{"compound": "tetragonal RuO2 (ruthenium oxide)", "space_group": "No. 87", "measured": "RuO2 (P42/mnm): cohesive energy = 5.02 eV per atom (heats of formation); RuO2 (rutile, P42/mnm): density = 6.97 g/cm³", "method": "r2SCAN", "ρ_calc [g/cm³]": 5.60, "energy relative to competing phases [meV per atom]": 138, "crystal binding energy relative to isolated atoms [eV per atom]": 5.05, "total DOS at the Fermi energy [per eV per atom]": 0.45}
{"compound": "Hf7SnO16", "space_group": "P1", "system": "interstitial H", "method": "the study of a defect (r²SCAN, against HSE06's band edges)", "defect formation energy E_f (E_F at midgap, most favorable chemical potentials) [eV]": 0.75}
{"compound": "orthorhombic Ca2Al2O5 (C2A)", "space_group": "No. 53", "system": "element: O", "method": "r²SCAN, initial state alone", "average O 1s binding energy in the initial-state approximation [eV]": 526.84, "largest initial-state O 1s core-level shift between any two sites [eV]": 0.87}
{"compound": "V13WS26", "space_group": "P-3", "method": "r2SCAN", "formation energy [eV per atom]": -1.03}